Computed values

ωB97M-V//r²SCAN+rVV10 predicts that TiBr4 on an amorphous Al2O3 film surface with [OH] = 7.2 nm⁻² (intact molecule, surface coverage 0.90 nm^-2) (remark: not checked against measurements; partly dissociated, with a bond stretched by over 18%; one small patch, and a learned potential made the glass; the surface is metastable, as it has a lower form; a bond of the surface opens) has an adsorbate binding energy Eb (more negative = stronger binding) of -1.83 eV.
scalar-relativistic r²SCAN predicts that the Si + Lu system (two neutral atoms in free space) (unrestricted formalism, lowest electronic state obtained) has a net number of unpaired electrons at 0.6 Å of 3, a net number of unpaired electrons at 0.7 Å of 3, a net number of unpaired electrons at 0.8 Å of 3, a net number of unpaired electrons at 0.9 Å of 3, a net number of unpaired electrons at 1 Å of 1 and a net number of unpaired electrons at 1.1 Å of 1.
TASK on r²SCAN geometries gives the F-43m GaAs host with selenium incorporated at 1.56% of the arsenic lattice positions (3.4×10²⁰ cm⁻³) (without spin-orbit coupling, periodic arrangement of neutral dopant atoms, undoped bulk r2SCAN cell dimensions) (remark: the same calculation in HSE06 missed its lab check) an optical band gap widening of the undoped host with the same number of electrons in the rigid-band model of 0.592 eV, an optical effective mass for the same electron doping modeled by a rigid Fermi-level shift in the undoped host of 0.189 m_0 and an unscreened plasma frequency ħω_p (rigid-band model of the undoped host, same electron density) of 1.58 eV.
PBEsol on HSE06 geometries predicts that interstitial H next to interstitial H in h-BN (P63/mmc) (at the measured lattice, charge -1, spin 1/2, about C2h symmetry, nucleus: H with 1 H at 0.97 Å and 1 B at 1.41 Å, part of the defect and with the most spin, mean of 2 alike) (remark: this charge is never the stable one) has an isotropic component of the ¹H hyperfine tensor of 266 MHz, a ¹H dipolar hyperfine coupling T (A∥ = a_iso + 2T) of 17.7 MHz and a spin-up minus spin-down electron count in the atom's Voronoi cell of 0.186 electrons.
DD-r²SCAN gives interstitial N in 3C-SiC (F-43m) (in its lowest form at each charge) (remark: the spin is unsure; not checked against measurements) a trap level Et − Ev (0/+) of 1.18 eV, a shift per unit pressure of the (+1/0) defect level measured from the valence band edge, ET − EV of 7 meV/GPa and a d[EC − ε(+1/0)]/dP of -8 meV/GPa.
r2SCAN meta-GGA gives a Cu_{C} center in carbon (Fd-3m) (spin magnetic moments of 2 and 1 μB in charge states -1 and -2, respectively) a ΔQ in the one-dimensional configuration coordinate diagram (-1/-2) of 0.73 amu^½ Å and a maximum atomic displacement between charge states -1 and -2 of 0.07 Å.
HSE06-D3(BJ) on r²SCAN+rVV10 geometries predicts that a heterostructure of monolayer BN on polar monolayer CuBiP2Se6 (√7×√7 on 1×1 cells, rotated by 19°, the polar layer strained to fit, as the polar layer's dipole switches from away from BN to toward it) (remark: not checked against measurements; probably too large, from the D3 term) has a total-energy change per area, ΔE_tot/A of -1.60 meV/Å^2.
a collision-limit estimate on PBE0-D3(BJ) with Lindemann falloff predicts that the gas-phase reaction HfF3 → HfF2 + F (remark: not checked against measurements) has a log10 of the upper limit to the rate constant in s⁻¹ at 300 °C in 100 Pa of N2 of -44.6.